{"compound": "α-cristobalite SiO2(101) with a single-silanol surface concentration of 4.9 × 10¹⁴ cm⁻²", "system": "reaction O-BBr2* + H2O → O-BBr(OH)* + HBr (co-reactant's ligand exchange; following O-H* + BBr3 → O-BBr2* + HBr; the grafted B is bonded to one O of the surface), calculated in a cell of 1.63 square nanometers", "method": "RPBE//r2SCAN+rVV10", "remark": "not checked against measurements", "adsorption energy before reaction (negative if bound) [eV]": -0.49, "reaction energy (from the separated reactants to the separated products) [eV]": -0.60, "reaction energy (from the separated reactants to the separated products, at the best site found) [eV]": -0.67, "reaction energy (from the separated reactants to the adsorbed products, before desorption) [eV]": -0.73, "desorption energy of the gaseous product [eV]": 0.13}
{"compound": "bare zinc-blende ZnS(110)", "system": "etch step HCl(g) → Cl (on 1 Zn) + H (on 1 S), with the surface's Zn-S parted (HCl splitting its H-Cl bond, starting over Zn and S), computational cell spanning 1.22 nm² in the surface plane", "method": "RPBE//r2SCAN+rVV10", "remark": "not checked against measurements", "adsorption energy before reaction (negative if bound) [eV]": -0.08, "reaction energy (from the separated reactants to the product) [eV]": 0.22, "energy of the same dissociation (from the separated reactants to its lowest product found, which may be bonded otherwise than in the equation) [eV]": -0.05}